Computed values

compound  symmetry  system  theory  remark  result
hafnium zirconate  P-1, no. 2  Sb substituting for Hf (Sb<sub>Hf</sub>), an ordered alloy, with the pure elements as reservoirs  rev-vdW-DF2 with HSE06 band edges  not checked against measurements  midgap formation energy 7.37 eV; ground-state defect charge for E<sub>F</sub> − E<sub>V</sub> = E<sub>g</sub>/2 1 e
a single Co adatom on Mo(110) under 3% of biaxial tension  -  -  r2SCAN+rVV10  not checked against measurements; functionals disagree on its spin  ΔE<sub>hop</sub>, easy direction 0.416 eV
the reaction NH2* + O* → NH* + OH* on Al-terminated RuAl(100)  -  -  harmonic transition-state theory on r2SCAN+rVV10//rev-vdW-DF2  the same calculation in rev-vdW-DF2 missed its lab check on barriers  log10 of the reverse rate constant in s⁻¹ at 300 °C, per site at unit coverages 12.9
the gas-phase reaction SiH3(NSi2H6) + H2O → SiH2(NSi2H6)(OH) + H2  -  NSi2H6: disilylamido  transition-state theory on ωB97M-V//PBE0-D3(BJ)  not checked against measurements; the barrier from the reactants' complex may be much higher  log10 of the pseudo-first-order rate constant in s⁻¹ at 100 Pa of co-reactant and 200 °C -12.2; log10 of the pseudo-first-order rate constant in s⁻¹ at 100 Pa of co-reactant and 300 °C -9.6; log10 of the pseudo-first-order rate constant in s⁻¹ at 100 Pa of co-reactant and 400 °C -7.8